Computed values

r2SCAN+rVV10 run on CuZnCl4 (P-1, #2) finished: volume = 21.0 Å³/atom